compound  space group  system  method  remark  result  expt.
SnW2TaS8  P3m1, #156  +1% [11-20] uniaxial strain  rev-vdW-DF2  -  average DOS within approximately ±0.4 eV of the Fermi level 0.231 states/eV per atom; E(ε) − E(0) 0.970 meV atom⁻¹; tension-positive uniaxial stress 1.692 GPa  -
alpha-Zn3P2  P42/nmc  -1.2% uniaxial strain along [001]  PBE0@PBE  -  computed band gap 1.6 eV  unstrained Zn3P2 (tetragonal, P42/nmc): band gap = 1.5 eV (direct)
BiInS2  P2/c, #13  -  PET-MAD-S 1.6 (machine-learned potential)  -  lowest zone-centre optic mode frequency (negative when imaginary) -57.94 cm⁻¹  -
TaRuCoGa  P-42m  -  GGA-PBEsol  -  computed band gap 0.0 eV  -
Ni3PdV2  P4/mmm, #123  -  HSE  without LO-TO splitting  ω_max(Γ) 299 cm⁻¹  -
SiSe2 (silicon diselenide)  P-3m1, #164  (0001) plane strained biaxially by +1.5%  HSE06+D3  -  strain along the (0001) plane normal -0.640 %  -
BrI  Cmcm  -1% biaxial strain in the (001) plane  r2SCAN+D3(BJ)  -  cell volume per atom 37 Å³ per atom  -
Pd2SeS3  P2_1, #4  (001) plane strained biaxially by -1.6%  r2SCAN+rVV10  -  cell volume per atom 20 Å³ per atom  -
Cu2Cr2SbS6  C2/m, #12  magnetic configuration: parallel  HSEsol  -  maximum local spin moment 2.666 μ_B  -
MgIrRuMnC  Pmmm  -  HSE  not the ground state  polycrystalline longitudinal sound velocity 5.687 km/s; polycrystalline transverse sound velocity 3.071 km/s; elastic Debye temperature θ_D 431.4 K  -
C7H9NO2S  P1, #1  -  r2SCAN+D3(BJ)  -  lowest zone-centre optic mode frequency (negative when imaginary) 37.63 cm⁻¹  -
PtCo2Fe4Mn  I4/mmm, #139  same cell size and shape as MnFe4Co2Ni  rVV10  doubtful  MAE per atom (> 0 for easy axis) 0.183 meV atom⁻¹; magnetocrystalline anisotropy energy per unit volume (positive values favor an easy axis) 2.503 MJ/m³  -